Computed values

La5Rh3Ga2 (space group No. 199)
functional: DFT (r2SCAN)
magnetisation: 0.040 T
spin polarisation at Fermi level: 12 %

Li4InBr5 (space group No. 156)
functional: r²SCAN+rVV10
electron density of states mass: 1.8 m_e
effective density of conduction states at 300 K: 6.2e+19 per cm³
distance to the next conduction band: 0.58 eV
hole mass: 3.7 m_e
hole density of states mass: 3.0 m_e
effective density of valence states at 300 K: 1.3e+20 per cm³

K2PtCl3F (space group No. 38)
functional: r²SCAN+rVV10 shifted to the HSE06 gap
refractive index at 589 nm (along a): 1.69
refractive index at 589 nm (along b): 1.86
refractive index at 589 nm (along c): 1.77

Zr11Co4Zn9 (space group No. 65)
functional: DFT (r2SCAN)
resistivity times mean free path along worst axis: 59.6 ×10⁻¹⁶ Ω m²
spin polarisation of current: -2 %

InTaO3 (space group No. 12)
functional: r²SCAN shifted to the HSE06 gap
refractive index at long wavelengths: 2.32
electronic permittivity: 5.36
refractive index at 589 nm: 2.51
birefringence at long wavelengths: 0.193
birefringence at 589 nm: 0.330
onset of direct absorption at 1 per μm: 2.63 eV

GdBi2AuO6 (space group No. 10)
functional: DFT (r2SCAN)
formation energy: -1.7 eV/atom

Ag3BrCl2 (space group No. 9)
functional: r²SCAN+rVV10
electrons per atom (filled shells, Ag 4d): 9.9
band centre from the valence band top (filled shells, Ag 4d): -2.36 eV
electrons per atom (filled shells, Br 4p): 5.5
band centre from the valence band top (filled shells, Br 4p): -2.69 eV
electrons per atom (filled shells, Cl 3p): 5.6
band centre from the valence band top (filled shells, Cl 3p): -3.00 eV

Cs7Fe4F15 (space group No. 14)
functional: hybrid DFT (HSE06)
calculated least direct gap: 3.43 eV

MgNi8 (space group I4/mmm)
functional: DFT (r2SCAN)
unscreened plasma energy of free electrons: 5.21 eV
lowest plasmon: 10.76 eV
plasmonic quality −ε1/ε2 at 633 nm: 0.60
sunlight absorbed by an opaque piece: 30 %
daylight through a 10 nm film: 22 %
width of hyperbolic range: 0.00 eV

Ti5Pt3 (space group No. 115)
functional: DFT (r2SCAN)
states at Fermi level with spin-orbit coupling: 0.69 per eV per atom
cohesive energy with spin-orbit coupling: 5.70 eV/atom

Ti3VGe2C2 (space group No. 156)
functional: DFT (r2SCAN)
plasma frequency: 4.29 eV
rms Fermi velocity: 4.54 ×10⁵ m/s
resistivity times mean free path: 13.0 ×10⁻¹⁶ Ω m²
lowest plasma frequency: 3.24 eV
highest plasma frequency: 4.73 eV
resistivity times mean free path along best axis: 10.8 ×10⁻¹⁶ Ω m²

La2MgCu3Ge4 (space group P-4m2)
functional: DFT (r2SCAN)
electrons per atom (filled shells, Ge 4s): 1.5
band centre from the Fermi level (filled shells, Ge 4s): -8.54 eV
electrons per atom (filled shells, Ge 4p): 3.2
band centre from the Fermi level (filled shells, Ge 4p): -2.76 eV

Ta2Pd9Ag (space group No. 123)
functional: DFT (r2SCAN)
volume: 15 Å³/atom

La2Pd4AuAl3 (space group No. 115)
functional: DFT (r2SCAN)
width of hyperbolic range: 0.00 eV
mean interband ε2 from 800 to 2500 nm: 41

FrVN2 (space group Fd-3m)
functional: r²SCAN + SOC
valence spin splitting: 0.00 meV
valence spin splitting coefficient α: 0.00 eV Å
conduction spin splitting: 0.00 meV
conduction spin splitting coefficient α: 0.00 eV Å

KHC4O4F2 (space group No. 57)
functional: hybrid DFT (HSE06)
calculated least direct gap: 4.40 eV
calculated band gap with spin-orbit coupling: 4.38 eV